Simulation summary

CF2 adsorbed on hydroxylated β-Ga2O3(010), with 5.8 terminal OH and 5.8 bridging OH per nm², coverage 0.73 per nm², intact / HSE06-D3//r²SCAN+rVV10 (remark: not checked against measurements; at best metastable, as a reacted form is lower in r2SCAN+rVV10; a bond of the surface opens) / adsorption energy (negative if bound) -1.68 eV